Computed values

- Nd-doped anatase TiO2 with 2 Nd substituting for Ti and 1 oxygen vacancy per 16 formula units, lowest arrangement found, stress-free, space group P1, the ideal anatase cell's axes a ≤ b: PBEsol (remark: the same calculation in r2SCAN+rVV10 missed its lab check; the cell is polar, so this may be a frozen ferroelectric's response) ω_soft (E ∥ a) 256 cm-1, soft phonon frequency for polarization along b 238 cm-1, soft-mode frequency along the c axis 327 cm-1, soft-mode share of the a-axis lattice permittivity 0.15, relative weight of the soft mode in the phonon part of the permittivity (E ∥ b) 0.25, fraction of the c-axis ionic permittivity due to the soft mode 0.07
- amorphous TiO2 surface with an OH density of 4.1 nm⁻², acetylacetone (enol) adsorbed, 1.46 nm² cell, gas at 10 Pa: transition-state theory on r2SCAN+rVV10 (remark: not checked against measurements; one patch of a glass that a learned potential made) log₁₀ of the equilibrium fractional surface coverage of the undissociated molecule at 250 °C, reactions excluded -3.0